Calculated properties

We ran DFT (r2SCAN) on a slab model of the (100) surface of Hg5 Mn2 (~10 Å thick) and found that its magnetic moment is 1.19 μB/atom.

We ran DFT (r2SCAN) on a neutral Ba vacancy (14-fold site) in hexagonal Al5 Ba4 Ca1 In1 (P6̄m2, hexagonal) (supercell of 44 atoms) and found that its average outward displacement of the defect's nearest neighbors is -0.108 Å and its maximum change in position of a host atom is 0.520 Å.

When orthorhombic ordered Zn₀.₇₅Cd₀.₂₅Se (Amm2, orthorhombic) is calculated with B1WC (remark: doubtful: the k-mesh, or the interpolation on it, may be too coarse), the reflectance R at λ = 589 nm is 21.06 %, the index of refraction n for 589 nm light is 2.696 and the k (589 nm) is 0.041.

When Cu-site Li in monoclinic Ca4 Cu1 (Cc, monoclinic) (1 out of 6) is calculated with DFT (r2SCAN), the unit-cell edge length a is 9.741 Å, the unit cell dimension b is 9.723 Å, the unit cell dimension c is 7.435 Å, the ⟨dNN⟩ (dopant site, 8-fold coordination) is 3.369 Å and the volume change per atom is 2.375 %.

We ran rVV10 on a sheet of InSb3STe5 (Cm) (1 layer) and found that its harmonic average of the effective mass of holes over crystal directions is 0.435 m₀.

We ran HSE06+D3(BJ) on a neutral Mo vacancy (site 3 of 4) in trigonal ordered MoS₁.₇₅Te₀.₂₅ (P3m1, trigonal) (supercell of 36 atoms) and found that its computed maximum gap around the Fermi energy is 0.872 eV and its computed HOMO-LUMO energy gap ΔEHL is 0.872 eV.

We ran AM05 on neutral Si on the Ta site (5-fold site) in tetragonal C2 Si1 Ta2 V1 (I4mm, tetragonal) (supercell of 30 atoms) and found that its DOS within ~0.4 eV of EF is 0.400 states/eV per atom.

We ran DFT (PBEsol) on Au-site Ag in δ-AuSn (Ag doping level: 12.5%) and found that its DOS within ~0.4 eV of EF is 0.368 states/eV per atom.

We ran vdW-DF-cx on neutral Pt on the Ge site in tetragonal Ge2 Pt1 Zr2 (P4/mbm, tetragonal) (pure-element reservoirs, 30-atom supercell) (remark: doubtful: it includes the strain energy of another functional's geometry) and found that its E_f is -0.34 eV.

When the (101̄0) face of rhombohedral F6 Ni1 Pd1 (R3̄, rhombohedral) (7.1 Å thick) is calculated with HSE12, the CBM depth below vacuum is 7.80 eV.

When orthorhombic In2 Sn5 (Immm, orthorhombic) is calculated with hybrid DFT (HSE06), the DOS within ~0.2 eV of EF is 0.433 states/eV per atom.

When the (100) face of tetragonal Cu2 Mn1 Ni1 (I4/mmm, tetragonal) (7.0 Å thick) is calculated with hybrid DFT (HSE06), the computed band gap is 0.00 eV.